crystal	case	method	remark	result
the gas-phase reaction Co(CO)3 → Co(CO)2 + CO	-	ωB97M-V//PBE0-D3(BJ)	this method missed its lab check	bond dissociation enthalpy at 298 K 108.4 kJ/mol; Gibbs energy of reaction at 298 K and 1 bar 66 kJ/mol; Gibbs energy of reaction at 500 K and 1 bar 37 kJ/mol; Gibbs energy of reaction at 700 K and 1 bar 8 kJ/mol
the gas-phase reaction Zn(NEt2)2 → Zn(NEt2) + NEt2	-	r²SCAN-D4//PBE0-D3(BJ)	not checked against measurements	bond dissociation enthalpy at 298 K 281.3 kJ/mol
gas-phase reaction ZnEt2 → ZnEt + Et	-	r²SCAN-D4//PBE0-D3(BJ)	the same calculation in ωB97M-V missed its lab check	bond dissociation enthalpy at 298 K 250.3 kJ/mol
gas-phase reaction In(CH2SiMe3)Cl2 → InCl2 + CH2SiMe3	-	CCSD(T)//PBE0-D3(BJ)	not checked against measurements	bond dissociation enthalpy at 298 K 273.6 kJ/mol
gas-phase reaction GeHF3 → GeHF2 + F	-	ωB97M-V//PBE0-D3(BJ)	-	bond dissociation enthalpy at 298 K 527.3 kJ/mol; Gibbs energy of reaction at 298 K and 1 bar 482 kJ/mol; Gibbs energy of reaction at 500 K and 1 bar 451 kJ/mol; Gibbs energy of reaction at 700 K and 1 bar 421 kJ/mol
gas-phase reaction Ni(dmap)2 → Ni(dmap) + dmap	dmap: 1-dimethylamino-2-propoxo	CCSD(T)//PBE0-D3(BJ)	not checked against measurements; a ground state's spin is unsure; the program warned about an electronic state	bond dissociation enthalpy at 298 K 487.8 kJ/mol
gas-phase reaction BMe3(CO) → BMe3 + CO	-	r²SCAN-D4//PBE0-D3(BJ)	this method missed its lab check	bond dissociation enthalpy at 298 K 35.4 kJ/mol
gas-phase reaction ZrCl4(OH2) → ZrCl4 + H2O	-	ωB97M(2)//PBE0-D3(BJ)	not checked against measurements	bond dissociation enthalpy at 298 K 61.6 kJ/mol
the gas-phase reaction SnF4(NCMe) → SnF4 + MeCN	NCMe: acetonitrile	ωB97M-V//PBE0-D3(BJ)	not checked against measurements	bond dissociation enthalpy at 298 K 71.6 kJ/mol; Gibbs energy of reaction at 298 K and 1 bar 33 kJ/mol; Gibbs energy of reaction at 500 K and 1 bar 4 kJ/mol; Gibbs energy of reaction at 700 K and 1 bar -25 kJ/mol
gas-phase reaction Ga(NH2)(NMe2)2 → Ga(NH2)(NMe2) + NMe2	-	r²SCAN-D4//PBE0-D3(BJ)	not checked against measurements	bond dissociation enthalpy at 298 K 279.4 kJ/mol
gas-phase reaction Ru(iPr-amd)3 → Ru(iPr-amd)2 + iPr-amd	iPr-amd: N,N'-diisopropylacetamidinato	ωB97M-V//PBE0-D3(BJ)	not checked against measurements	bond dissociation enthalpy at 298 K 306.0 kJ/mol; Gibbs energy of reaction at 298 K and 1 bar 230 kJ/mol; Gibbs energy of reaction at 500 K and 1 bar 178 kJ/mol; Gibbs energy of reaction at 700 K and 1 bar 126 kJ/mol
gas-phase reaction Cu(hfac)(SMe2) → Cu(hfac) + Me2S	hfac: hexafluoroacetylacetonato	CCSD(T)//PBE0-D3(BJ)	-	bond dissociation enthalpy at 298 K 144.6 kJ/mol
gas-phase reaction SeMe(OtBu) → SeMe + OtBu	-	ωB97M-V//PBE0-D3(BJ)	not checked against measurements	bond dissociation enthalpy at 298 K 221.2 kJ/mol; Gibbs energy of reaction at 298 K and 1 bar 171 kJ/mol; Gibbs energy of reaction at 500 K and 1 bar 136 kJ/mol; Gibbs energy of reaction at 700 K and 1 bar 101 kJ/mol
the gas-phase reaction La(OH)3 → La(OH)2 + OH	-	r²SCAN-D4//PBE0-D3(BJ)	not checked against measurements	bond dissociation enthalpy at 298 K 492.9 kJ/mol
gas-phase reaction Mo(iPr)Cl5 → MoCl5 + iPr	-	ωB97M(2)//PBE0-D3(BJ)	-	bond dissociation enthalpy at 298 K 81.2 kJ/mol
gas-phase reaction B(SiCl3)Cl2 → BCl2 + SiCl3	-	PBE0-D3(BJ)	not checked against measurements	bond dissociation enthalpy at 298 K 348.2 kJ/mol; reaction entropy at 298 K and 1 bar 164 J/(mol K)
gas-phase reaction Sb(CF3)3 → Sb(CF3)2 + CF3	-	CCSD(T)//PBE0-D3(BJ)	-	bond dissociation enthalpy at 298 K 226.0 kJ/mol
gas-phase reaction AlH3(CO) → AlH3 + CO	-	PBE0-D3(BJ)	this method missed its lab check	bond dissociation enthalpy at 298 K 55.3 kJ/mol; reaction entropy at 298 K and 1 bar 121 J/(mol K)
gas-phase reaction Fe(CO)4(NH3) → Fe(CO)3(NH3) + CO	-	ωB97M-V//PBE0-D3(BJ)	this method missed its lab check; unsure, as CCSD(T) disagrees; a ground state's spin is unsure	bond dissociation enthalpy at 298 K 93.8 kJ/mol; Gibbs energy of reaction at 298 K and 1 bar 39 kJ/mol; Gibbs energy of reaction at 500 K and 1 bar 2 kJ/mol; Gibbs energy of reaction at 700 K and 1 bar -34 kJ/mol
the gas-phase reaction InH2(NHMe) → InH2 + NHMe	-	ωB97M-V//PBE0-D3(BJ)	not checked against measurements	bond dissociation enthalpy at 298 K 291.8 kJ/mol; Gibbs energy of reaction at 298 K and 1 bar 244 kJ/mol; Gibbs energy of reaction at 500 K and 1 bar 211 kJ/mol; Gibbs energy of reaction at 700 K and 1 bar 179 kJ/mol
gas-phase reaction InMe2(acac) → InMe2 + acac	acac: acetylacetonato	CCSD(T)//PBE0-D3(BJ)	not checked against measurements	bond dissociation enthalpy at 298 K 400.0 kJ/mol
gas-phase reaction GeF4(PH3) → GeF4 + PH3	-	r²SCAN-D4//PBE0-D3(BJ)	not checked against measurements	bond dissociation enthalpy at 298 K 14.9 kJ/mol
gas-phase reaction Bi(NHtBu)3 → Bi(NHtBu)2 + NHtBu	-	PBE0-D3(BJ)	not checked against measurements	bond dissociation enthalpy at 298 K 212.9 kJ/mol; reaction entropy at 298 K and 1 bar 208 J/(mol K)
gas-phase reaction Rh(hfac)(cod) → Rh(cod) + hfac	cod: 1,5-cyclooctadiene, hfac: hexafluoroacetylacetonato	r²SCAN-D4//PBE0-D3(BJ)	not checked against measurements	bond dissociation enthalpy at 298 K 469.9 kJ/mol